Calculated properties

Within SevenNet-l3i5 (machine-learned potential), Sr2AsF (P4/mmm, #123) ((001) biaxial strain, ε = -2%) is found to have an atomic volume of 25.7 Å³/atom.
GeCSi10 (Cm) (+3.38% shear strain between [010] and [001]) was studied in PBE, where its energy relative to the unstrained structure equals 3.404 meV per atom and its shear stress component equals 1.707 GPa.
Within r2SCAN, CdZnSc4O8 (F-43m) (at 20 GPa) is found to have a hole effective mass mh* harmonically averaged over directions of 0.972 mₑ.
Cu2InAlO4 (P-3m1, #164) was studied in WC, where its polycrystalline shear modulus in the Voigt-Reuss-Hill approximation equals 40.54 GPa, its aggregate Young's modulus Y (VRH) equals 111.4 GPa, its second-order elastic constant C11 equals 195.6 GPa, its second-order elastic constant C12 equals 83.26 GPa and its second-order elastic constant C13 equals 108.4 GPa.
Within MACE-MPA-0 (machine-learned potential), BaBi2HfO6 (R32, #155) is found to have a lowest zone-center optical phonon frequency (negative if imaginary) of -246.4 cm⁻¹.
Within r2SCAN, calcite-type sodium nitrate (ε_[11-20] = +0.5%, uniaxial) is found to have an average transverse strain of -0.186 %.
CsLuS2O8 (C2/m) (+1.5% biaxial strain in the (100) plane) was studied in HSE06, where its calculated smallest valence-to-conduction band gap at the same k-point equals 7.254 eV.
Within PBE+D3(BJ), Mn2SSe (P4mm) is found to have an atomic volume of 17.0 Å³/atom.
K2AuAlI6 (P4/mmm) was studied in PBE, where its near-Fermi-level density of states (DOS, window half-width ≈ 0.2 eV) equals 0.097 states/eV per atom.
GaSBr (Pmmn, #59) (ε_[010] = -2.4%, uniaxial) was studied in PBE+D3(BJ), where its energy relative to the unstrained structure equals 2.551 meV per atom and its uniaxial stress σ (positive in tension) equals -1.467 GPa.
Ge4SSe3 (Pm, #6) (ε = +2% along [100], all other strain components zero) was studied in r2SCAN+rVV10, where its energy relative to the unstrained structure equals 0.796 meV per atom and its uniaxial stress σ (positive in tension) equals 0.701 GPa.
HgZn3S4 (P3m1, #156) ((0001) biaxial strain, ε = +1.5%) was studied in HSE06@PBE, where its calculated band gap Eg equals 1.74 eV.
Within MACE-MPA-0 (machine-learned potential), MgZn4O5 (P3m1) is found to have an atomic volume of 12.4 Å³/atom.
K2Ge2CS (P3m1, #156) was studied in SevenNet-l3i5 (machine-learned potential), where its ΔHf equals 0.04 eV atom⁻¹.
Within PBEsol, W2ReO9 (P-3m1, #164) ((0001) biaxial strain, ε = +0.8%) is found to have a near-Fermi-level density of states (DOS, window half-width ≈ 0.4 eV) of 0.141 states/eV per atom, an energy relative to the unstrained structure of 1.454 meV per atom and an average of the two in-plane principal stresses (tension taken as positive) of 2.368 GPa.
HfZrGe2O8 (I-4, #82) was studied in LAK, where its calculated band gap Eg equals 4.75 eV.
Within PET-OMAD-S+D3(BJ) (machine-learned potential), Al2NP (P3m1) (at 20 GPa) (remark: without LO-TO splitting) is found to have a highest-frequency Γ mode without LO–TO splitting of 819 cm⁻¹.
Within BLYP, Si7C3 (R3m, #160) ((0001) biaxial strain, ε = -1.5%) is found to have a near-Fermi-level density of states (DOS, window half-width ≈ 0.2 eV) of 0.161 states/eV per atom and an average of the two in-plane principal stresses (tension taken as positive) of -3.282 GPa.
Within r2SCAN, La2LuAlO6 (R3) is found to have an atomic volume of 13.9 Å³/atom.
MnFe2Co (P2/m, #10) ((001) biaxial strain, ε = +1%) was studied in LDA, where its total magnetic moment per atom equals 1.91 μ_B/atom.
Ba2NbSnO6 (I4/m) (on the lattice of Sr2NbSnO6) was studied in r2SCAN, where its avg. NN distance rNN equals 2.204 Å and its Ba-site bond length averaged over the 8 nearest neighbours equals 2.883 Å.
Rb2WCl6 (Fm-3m, #225) was studied in PET-OMAD-S (machine-learned potential), where its vL (polycrystal) equals 2.491 km/s, its polycrystalline shear wave velocity equals 1.470 km/s and its θD from the mean sound velocity equals 162.6 K.
LiCd2 (P6/mmm) (on the lattice of LiAg2) was studied in PBE, where its near-Fermi-level density of states (DOS, window half-width ≈ 0.2 eV) equals 0.246 states/eV per atom and its average Fermi velocity equals 11.15 10⁵ m/s.
Within PBEsol, rhombohedral antimony (R-3m, #166) ((0001) biaxial strain, ε = -1.5%) is found to have a lowest zone-center optical phonon frequency (negative if imaginary) of 104.0 cm⁻¹.